DFT results

SevenNet-0 (machine-learned potential) predicts that WMoO6 (space group P4mm) has a lowest optical phonon at the zone centre (negative if imaginary) of -66.47 cm⁻¹.

DFT-PBE gives tantalum dioxide chloride (TaO2Cl) (space group P4/mmm) a calculated band gap of 1.18 eV.

DFT-r2SCAN predicts that cubic V4GeS8 has a density of states within about 0.4 eV of the Fermi level of 0.317 states/eV per atom, a spin polarisation near the Fermi level of -61.19 % and a largest spin moment on one atom of 1.068 μB. As measured, it has an ordered moment of 0.5 μB (for V, neutron diffraction).

DFT-PBEsol predicts that ZrSiC2 (space group R3m) (+1.6% uniaxial strain along [0001]) (remark: doubtful) has a mean electronic relative permittivity of 15.07 and a long-wavelength refractive index (mean over directions) of 3.882.

DFT-PBEsol predicts that Li2FeO2 (space group P-3m1) has a volume of 8.5 Å³ per atom.

GFN1-xTB (tight binding) predicts that GeSi3 (space group P3m1) (-1.5% biaxial strain in the (0001) plane) has a lowest optical phonon at the zone centre (negative if imaginary) of 75.38 cm⁻¹.

DFT-PBE gives hafnium(III) nitride (HfN) (space group P63/mmc) a lattice constant a of 3.160 Å, a lattice constant c of 5.456 Å, a density of 13.55 g/cm³ and a mean distance to the nearest neighbour of 2.278 Å. As measured, HfN (cubic, Fm-3m) has a density of 13.94 g/cm³ (theoretical (X-ray) density).

DFT-PBE gives NiPt (space group P3m1) (spins alternating (11-20) planes) a net moment of 0.00 μB per atom. In experiments on NiPt (disordered, Fm-3m), the saturation moment per atom is 0.25 μB (disordered, vibrating sample magnetometer).

PBE+D3(BJ) predicts that GaNbTe4 (space group P2/m) has a calculated band gap of 0.00 eV.

DFT-r2SCAN gives cubic palladium disulfide (remark: doubtful: the cell is unstable against strain in DFT) an elastic constant C11 of 87.19 GPa, an elastic constant C12 of 110.8 GPa and an elastic constant C44 of 35.61 GPa.

PBE+D3(BJ) gives ZrMoS4 (space group P-6m2) (-1.5% uniaxial strain along [11-20]) an energy relative to the unstrained cell of 1.704 meV/atom and a uniaxial stress, positive in tension of -2.005 GPa.

DFT-PBE gives Ga7Sb2As5 (space group R3m) a volume of 25.6 Å³ per atom.

optB88-vdW predicts that fcc platinum has a density of states within about 0.2 eV of the Fermi level of 1.918 states/eV per atom, a mean Fermi velocity of 3.942 10⁵ m/s, a shear modulus (Hill average) of 46.20 GPa, a Young's modulus (Hill average) of 130.3 GPa, an elastic constant C11 of 276.4 GPa and an elastic constant C12 of 223.4 GPa. As measured, it has a shear modulus of 64 GPa (approximate, depends on sample preparation), a Young's modulus of 168 GPa (fcc), a C11 of 346.7 GPa (fcc, 298 K) and a C12 of 250.7 GPa (fcc, 298 K).

DFT-r2SCAN predicts that La5AgPb3 (space group P63/mcm) (+2.4% biaxial strain in the (10-10) plane) (remark: doubtful) has a density of states within about 0.4 eV of the Fermi level of 0.853 states/eV per atom.

WC gives AlGaB2As4 (space group P-42m) a lowest optical phonon at the zone centre (negative if imaginary) of 102.5 cm⁻¹.

DFT-HSE06 gives Al5P2As2Sb (space group Imm2) a calculated smallest direct gap of 1.759 eV.